Within DFT (r2SCAN), Th2PON (P3m1) is found to have a magnetic moment of 0.00 μB per atom.
BiGaO$_{3}$ (R$\bar{3}$, rhombohedral) was studied in DFT (r2SCAN), where its bulk modulus equals 36 GPa.
Within DFT (r2SCAN), CuSnTi$_{2}$ (Pmmn, orthorhombic) is found to have a formation energy of -0.26 eV per atom.
B$_{4}$HoMn (Pbam, orthorhombic) was studied in DFT (r2SCAN), where its bulk modulus equals 193 GPa.
Within DFT (r2SCAN), H$_{3}$MgNi$_{2}$ (Cmce, orthorhombic) is found to have an energy to give off H2 of 0.33 eV per molecule and a mass that the first step gives off as H2 of 0.70 %.
Bi$_{2}$CaO$_{6}$Si (P2$_{1}$/c, monoclinic) was studied in DFT (r2SCAN), where its volume equals 14.5 Å³ per atom.
Bi$_{2}$LiO$_{6}$V (Cc, monoclinic) was studied in r2SCAN+rVV10, where its magnetic moment equals 0.00 μB per atom.
Within r2SCAN+U, HgNiO$_{2}$ (R$\bar{3}$m, rhombohedral) is found to have a shear modulus of 27 GPa and a Young's modulus of 75 GPa.
Within DFT (r2SCAN), AgGe$_{4}$Mn$_{5}$ (P$\bar{3}$, trigonal) (remark: the magnetic order is undecided) is found to have a magnetic moment of 1.54 μB per atom.
Fe$_{5}$Pt$_{3}$ (Cmmm, orthorhombic) was studied in DFT (PBEsol), where its density equals 13.84 g/cm³, its energy above competing phases equals 56 meV/atom and its states at Fermi level equals 0.89 per eV per atom.
The (110) surface of Fe$_{8}$NbSn$_{4}$Ti$_{3}$ (Pm$\bar{3}$m, cubic) was studied in DFT (r2SCAN), where its surface energy equals 1.67 J/m².
Within a learned potential, on a structure that the potential relaxed and DFT didn't, As$_{2}$Hg$_{2}$O$_{7}$Sr (C2, monoclinic) is found to have a volume by a learned potential, on a structure that it relaxed and DFT didn't of 15.50 Å³ per atom, a formation energy by a learned potential, on a structure that it relaxed and DFT didn't of -1.566 eV per atom and an energy above rivals by a learned potential, on a structure that it relaxed and DFT didn't of 92 meV per atom.
BIrY (P6$_{3}$mc, hexagonal) was studied in DFT (r2SCAN), where its formation energy equals -0.73 eV per atom.
Within vdW-DF3-opt2, Ge$_{2}$Sb$_{2}$Se$_{3}$Te$_{2}$ (P$\bar{3}$m1, trigonal) is found to have a density of 6.04 g/cm³, an energy above competing phases of 12 meV/atom and a states at Fermi level of 0.00 per eV per atom.
Within r2SCAN+rVV10, BiSb$_{2}$Se$_{5}$ (C2/m, monoclinic) (spin polarization neglected) is found to have a calculated band gap of 0.41 eV.
Within r2SCAN+rVV10, YBi2SbTe6 (C2/m) is found to have a calculated least direct gap of 1.00 eV.
Within DFT (r2SCAN), CuGaO (C2/m, monoclinic) is found to have a volume of 11.4 Å³ per atom.
Within DFT (r2SCAN), CrCsFeLiO$_{9}$V$_{2}$ (P2$_{1}$/m, monoclinic) is found to have a shear modulus of 28 GPa and a Young's modulus of 73 GPa.
Within r2SCAN+rVV10, RbKAuBi (P21/m) is found to have a volume of 36.2 Å³ per atom.
Within DFT (r2SCAN), AlHf$_{2}$IrLi$_{2}$PtSn (R3m, rhombohedral) is found to have a formation energy of -0.88 eV per atom.
AlAu$_{2}$ (Pnma, orthorhombic) was studied in DFT (r2SCAN), where its formation energy equals -0.32 eV per atom. Experiment gives AlAu2 (γ) a formation enthalpy of -104.7 kJ/mol, or -0.3617 eV/atom.
The (112) surface of orthorhombic CoMnSi was studied in DFT (r2SCAN), where its surface energy equals 2.07 J/m².
PtS$_{4}$Sb$_{2}$ (P4/ncc, tetragonal) was studied in HSE06+D3, where its volume equals 23.2 Å³ per atom.
Within DFT (r2SCAN), Nb$_{3}$NiSi$_{2}$ (P4$_{2}$/mmc, tetragonal) is found to have a magnetic moment of 0.00 μB per atom.